When the band of the skeletal bend at Si bonded to three Cl and O (mixed with the antisymmetric Si-Cl stretch of Cl bonded to Si; bend of OH bonded to Hf; one mode per cell) at the reacting site after the step Hf-O-H* + SiCl4 → Hf-O-SiCl3* + HCl (earlier: HfCl4 binds at O-H and loses Cl as HCl, then H2O replaces the grafted group's Cl with OH, releasing HCl (three times)) on α-cristobalite SiO₂(101) surface with 4.9 single silanol groups per nm² (slab model with a cell area of 1.6 nm²) is calculated with r2SCAN+rVV10 (remark: the product may have lower forms), the relative contribution of the named vibration to the band is 31 %.